DFT results

1. perovskite SrOsO<sub>3</sub> in Pnma, orthorhombic: DFT (r2SCAN) largest atomic moment 0.99 μB, magnetisation 0.38 T, size of the spin polarisation at Fermi level 93 %, lead of parallel spins over the best other order 45 meV per magnetic atom
2. mullite-type Bi<sub>2</sub>Fe<sub>4</sub>O<sub>9</sub>: r²SCAN+U gain of a non-collinear order over the lowest collinear one 5.5 meV per magnetic atom, gain of a non-collinear order with the crystal held 6.5 meV per magnetic atom, gain of a non-coplanar order over the lowest flat or collinear one 0.0 meV per magnetic atom, gain of the lowest order found, collinear or not, over the try's own 5.5 meV per magnetic atom, net moment per magnetic atom with spins free to turn 0.00 μB, magnetisation with spins free to turn 0.00 T
3. K3Ca2SbO6 in C2/m: hybrid DFT (HSE06) calculated least direct gap 4.80 eV
4. In<sub>7</sub>NbSe<sub>20</sub> in P1, triclinic: r²SCAN+rVV10 density 5.22 g/cm³, energy above competing phases 114 meV/atom, cohesive energy 3.26 eV/atom